Calculations on Co1 Cs2 F1 S1 Se1 (P3m1) with GGA-PBEsol yield an energy of mixing from Cs2CoS2F and Cs2CoSe2F in the P-3m1 structure of 2.718 meV/atom.